Computed values

| Formula | Space group | System | Theory | Remark | Result |
|---|---|---|---|---|---|
| Ti₃Re₈Al intermetallic | P3m1 | - | rSCAN | - | calculated Eg 0.0 eV |
| Sc₄CoCu₃ intermetallic | P4/mmm | -3.6% biaxial strain in (001), no Poisson relaxation | PBEsol | doubtful | largest on-site spin moment 0.351 μ_B; E_strain 32.25 meV per atom |
| tungsten silicide W₂Si | P3̄1m | - | TM | - | calculated Eg 0.0 eV |
| InGaB2As4 | P1 | +1.5% biaxial strain in the (001) plane | PBEsol | - | calculated Eg 0.0 eV |
| ZrTeBrI | R3m | - | r²SCAN+rVV10+SOC | - | ΔHf -0.8 eV atom⁻¹ |
| silver telluride Ag₂Te₃ | R3̄m | - | HSE06+D3(BJ) | - | lowest ω_opt(Γ) (< 0 if imaginary) -57.73 1/cm |
| titanium vanadium carbide Ti₃VC₃ | Cmcm | - | MACE-MPA-0 (machine-learned potential) | - | G_VRH 149.0 GPa; E_VRH 367.1 GPa; Poisson's ratio νH in the Hill approximation 0.232; aggregate compressional wave velocity VP 9.314 km/s; polycrystalline shear wave velocity 5.504 km/s; Debye temperature ΘD from the average sound velocity 813.3 K |
| ordered Ta₀.₅Nb₀.₅I₃Br | C2 | under uniaxial strain of +1.5% in the [010] direction | rVV10 | - | electron effective mass m* 1.24 mₑ |